Calculated properties

| Crystal | Space group | Case | Functional | Result |
|---|---|---|---|---|
| Ga6Se5S | P3m1 | - | rev-vdW-DF2 | elastic modulus C33 32.18 GPa; elastic modulus C44 9.63 GPa; ν (Hill average) 0.243; harmonic mean of the directional hole effective masses 0.241 m_e |
| InGa4PSb4 | I-4 | - | DFT-PBEsol | elastic modulus C33 84.91 GPa; elastic modulus C44 39.54 GPa; ν (Hill average) 0.258; calculated Vickers hardness (empirical relation) 4.748 GPa; longitudinal wave velocity of the polycrystalline aggregate 4.191 km/s; v_t (polycrystal) 2.395 km/s |
| tetragonal Bi2Sc4PSe | P4/mmm | - | DFT (r2SCAN) | elastic modulus C33 172.9 GPa; elastic modulus C44 35.27 GPa; ν (Hill average) 0.243; longitudinal wave velocity of the polycrystalline aggregate 4.724 km/s; v_t (polycrystal) 2.753 km/s; θ_D from the mean sound velocity 317.4 K |
| RaNiCl6 | R-3m | on the lattice of RaPdCl6 | BEEF-vdW | elastic modulus C33 53.41 GPa; elastic modulus C44 7.23 GPa; ν (Hill average) 0.335; longitudinal wave velocity of the polycrystalline aggregate 2.300 km/s; v_t (polycrystal) 1.147 km/s; θ_D from the mean sound velocity 124.9 K |
| rhombohedral ZnBa3S4 | R-3c | - | DFT-PBEsol | elastic modulus C33 76.41 GPa; elastic modulus C44 19.06 GPa; ν (Hill average) 0.272; longitudinal wave velocity of the polycrystalline aggregate 4.162 km/s; v_t (polycrystal) 2.329 km/s; θ_D from the mean sound velocity 254.2 K |
| rhombohedral Al6N5As | R3 | - | DFT (r2SCAN) | elastic modulus C33 309.8 GPa; elastic modulus C44 88.16 GPa; ν (Hill average) 0.254; calculated Vickers hardness (empirical relation) 15.04 GPa; longitudinal wave velocity of the polycrystalline aggregate 9.229 km/s; v_t (polycrystal) 5.299 km/s |
| hexagonal Sn2Ti3Zr3Si | P-62m | - | DFT-PBEsol | elastic modulus C33 162.3 GPa; elastic modulus C44 91.84 GPa; ν (Hill average) 0.265; longitudinal wave velocity of the polycrystalline aggregate 5.777 km/s; v_t (polycrystal) 3.267 km/s; θ_D from the mean sound velocity 403.5 K |
| hexagonal AlZr2O | P63/mmc | - | DFT-PBEsol | elastic modulus C33 235.0 GPa; elastic modulus C44 100.2 GPa; ν (Hill average) 0.276; longitudinal wave velocity of the polycrystalline aggregate 6.532 km/s; v_t (polycrystal) 3.635 km/s; θ_D from the mean sound velocity 481.1 K |
| rhombohedral BiLuMg2O6 | R3 | - | DFT (r2SCAN) | elastic modulus C33 209.6 GPa; elastic modulus C44 85.06 GPa; ν (Hill average) 0.261; longitudinal wave velocity of the polycrystalline aggregate 5.821 km/s; v_t (polycrystal) 3.313 km/s; θ_D from the mean sound velocity 478.6 K |
| tetragonal Pd4La2P3 | I-4m2 | - | hybrid DFT (HSE06) | elastic modulus C33 227.8 GPa; elastic modulus C44 46.63 GPa; ν (Hill average) 0.317; longitudinal wave velocity of the polycrystalline aggregate 5.060 km/s; v_t (polycrystal) 2.619 km/s; θ_D from the mean sound velocity 328.8 K |
| trigonal Sn2TaTi3 | P-3m1 | - | DFT (r2SCAN) | elastic modulus C33 236.2 GPa; elastic modulus C44 53.40 GPa; ν (Hill average) 0.319; longitudinal wave velocity of the polycrystalline aggregate 4.958 km/s; v_t (polycrystal) 2.555 km/s; θ_D from the mean sound velocity 324.0 K |
| hexagonal Hg3Ir2Sc3 | P-62m | at the lattice parameters of Sc3Ir2Ag3 | DFT-PBEsol | elastic modulus C33 164.8 GPa; elastic modulus C44 58.19 GPa; ν (Hill average) 0.348; longitudinal wave velocity of the polycrystalline aggregate 4.088 km/s; v_t (polycrystal) 1.972 km/s; θ_D from the mean sound velocity 252.5 K |
| tetragonal Al2InZr | P4/mmm | - | hybrid DFT (HSE06) | elastic modulus C33 174.8 GPa; elastic modulus C44 48.31 GPa; ν (Hill average) 0.298; longitudinal wave velocity of the polycrystalline aggregate 5.267 km/s; v_t (polycrystal) 2.825 km/s; θ_D from the mean sound velocity 353.4 K |
| Fr2NiH4 | I4/mmm | - | DFT-PBEsol | elastic modulus C33 27.91 GPa; elastic modulus C44 5.68 GPa; ν (Hill average) 0.331; longitudinal wave velocity of the polycrystalline aggregate 1.954 km/s; v_t (polycrystal) 0.983 km/s; θ_D from the mean sound velocity 115.4 K |
| hexagonal Sc4InC2Pb | P-6m2 | - | DFT (r2SCAN) | elastic modulus C33 181.6 GPa; elastic modulus C44 52.70 GPa; ν (Hill average) 0.228; longitudinal wave velocity of the polycrystalline aggregate 5.470 km/s; v_t (polycrystal) 3.247 km/s; θ_D from the mean sound velocity 403.7 K |
| rhombohedral CoIrZr2 | R-3m | at the lattice parameters of Ti2IrCo | DFT-PBEsol | elastic modulus C33 489.3 GPa; elastic modulus C44 35.51 GPa; maximum site-projected spin moment 0.637 μ_B; ν (Hill average) 0.450; longitudinal wave velocity of the polycrystalline aggregate 5.628 km/s; v_t (polycrystal) 1.704 km/s |
| tetragonal Mo5W2 | I4/mmm | - | DFT (r2SCAN) | elastic modulus C33 509.7 GPa; elastic modulus C44 117.8 GPa; ν (Hill average) 0.296; longitudinal wave velocity of the polycrystalline aggregate 6.037 km/s; v_t (polycrystal) 3.248 km/s; θ_D from the mean sound velocity 431.1 K |
| trigonal Pb2AlCo2 | P-3m1 | - | DFT (LDA) | elastic modulus C33 55.14 GPa; elastic modulus C44 8.33 GPa; ν (Hill average) 0.351 |
| Sr4CaCd | P4/mmm | - | HSEsol | elastic modulus C33 17.69 GPa; elastic modulus C44 12.13 GPa; ν (Hill average) 0.281; longitudinal wave velocity of the polycrystalline aggregate 2.918 km/s; v_t (polycrystal) 1.609 km/s; θ_D from the mean sound velocity 150.2 K |
| Mg4Pt2PdIn | R-3m | - | DFT (r2SCAN) | elastic modulus C33 183.6 GPa; elastic modulus C44 31.93 GPa; ν (Hill average) 0.346; longitudinal wave velocity of the polycrystalline aggregate 4.093 km/s; v_t (polycrystal) 1.987 km/s; θ_D from the mean sound velocity 259.6 K |
| tetragonal Bi2Sr5OSe | P4/mmm | - | DFT (r2SCAN) | elastic modulus C33 80.87 GPa; elastic modulus C44 23.37 GPa; ν (Hill average) 0.226; longitudinal wave velocity of the polycrystalline aggregate 3.789 km/s; v_t (polycrystal) 2.255 km/s; θ_D from the mean sound velocity 233.6 K |
| tetragonal Ca4AsSe2Cl | I4/mmm | - | DFT-PBEsol | elastic modulus C33 83.73 GPa; elastic modulus C44 23.90 GPa; ν (Hill average) 0.228; longitudinal wave velocity of the polycrystalline aggregate 4.978 km/s; v_t (polycrystal) 2.957 km/s; θ_D from the mean sound velocity 332.1 K |
| hexagonal TiZrSi | P-62m | - | hybrid DFT (HSE06) | elastic modulus C33 202.3 GPa; elastic modulus C44 120.7 GPa; ν (Hill average) 0.233; longitudinal wave velocity of the polycrystalline aggregate 7.250 km/s; v_t (polycrystal) 4.279 km/s; θ_D from the mean sound velocity 544.6 K |
| ZnInPSe | R3m | - | DFT-PBEsol | elastic modulus C33 118.7 GPa; elastic modulus C44 25.33 GPa; ν (Hill average) 0.303; longitudinal wave velocity of the polycrystalline aggregate 4.565 km/s; v_t (polycrystal) 2.427 km/s; θ_D from the mean sound velocity 280.0 K |